monoclinic Bi3PS3 (P21/m), (001) face, Bi termination above 2 S by r2SCAN+rVV10 → calculated surface electronic gap 0.66 eV